Calculated properties

Compound  Case  Theory  Remark  Binding energy to the surface (negative if bound) [eV]
W(CO)6/α-cristobalite SiO2(101) with 4.9 F nm⁻²  coverage 0.61 per nm², intact  rev-vdW-DF2//r²SCAN+rVV10  not checked against measurements  -0.40